Calculated properties

LAK on r2SCAN geometries run on amorphous-phase InGaZnO4, Ga atom (bonded to 5 O; 3.89 Å from the defect) at an O vacancy holding two H (charge 0; as two H on metals; the missing O was bonded to 3 In and 1 Zn; nearest metals Zn at 1.9 Å, In at 2.2 Å, In at 2.2 Å, In at 2.3 Å and Zn at 3.0 Å) (remark: such values missed their lab check; a learned potential made the glass) finished: ⁷¹Ga quadrupole coupling constant (C_Q) = -9.2 MHz